Computed values

PET-OMat-S (machine-learned potential) run on ordered Al0.25In0.75P (P-43m) finished: volume = 24.9 Å³ per atom